HSE06 ΔSCF on r2SCAN+rVV10 geometries run on pristine β-Ga2O3(010), surface Ga atom (bonded to 3 O, and to O of the adsorbate; level with the adsorbate-free surface's top heavy atom; one of 2 alike) beside reacted H2O2 (split into O2 (on Ga) and 2 × H (on O)), surface coverage 0.73 nm⁻² (remark: its lab check passed, but had no case like this; the surface is metastable, as it has a lower form; other products may be lower) finished: binding energy offset of the gallium 2p3/2 photoemission peak from the substrate's own peak = 0.31 eV
PBEsol ΔSCF on r2SCAN+rVV10 geometries run on GaN(0001) with 75% OH and 25% H2O on the top-layer Ga sites, surface Ga atom (bonded to 3 N, and to 2 F of the adsorbate; 1.8 Å below the adsorbate-free surface's top heavy atom) beside reacted MoF6 (turned into F6MoO (with O from the slab, on Ga)), surface coverage 0.95 nm⁻² (remark: its lab check passed, but had no case like this; the slab has an unscreened polarization field; the surface is metastable, as it has a lower form; the slab's own field lowers the top's lines by roughly 0.2 eV against the substrate's; other products may be lower) finished: binding energy offset of the gallium 2p3/2 photoemission peak from the substrate's own peak = 0.40 eV
PBEsol ΔSCF on r2SCAN+rVV10 geometries run on pristine GaAs (110) facet, surface Ga atom (bonded to 3 As, and to Cl of the adsorbate; 0.2 Å below the adsorbate-free surface's top heavy atom) beside reacted SiHCl3 (split into Cl2HSi (on As) and Cl (on Ga)), surface coverage 0.74 nm⁻² (remark: its lab check passed, but had no case like this; other products may be lower) finished: binding energy offset of the gallium 2p3/2 photoemission peak from the substrate's own peak = 0.15 eV
r2SCAN ΔSCF on r2SCAN+rVV10 geometries run on pristine In0.5Ga0.5As (110) facet, surface Ga atom (bonded to 2 As, and to O of the adsorbate; 1.1 Å below the adsorbate-free surface's top heavy atom) beside reacted O3 (split into O2 (on As and Ga) and O (on As and Ga)), surface coverage 0.69 nm⁻² (remark: its lab check passed, but had no case like this; the alloy is an ordered stand-in; other products may be lower) finished: binding energy offset of the gallium 2p3/2 photoemission peak from the substrate's own peak = 0.47 eV, Ga 2p3/2 initial-state shift vs. the substrate line = 0.17 eV, core-hole screening contribution to the Ga 2p3/2 BE shift relative to the substrate signal = 0.30 eV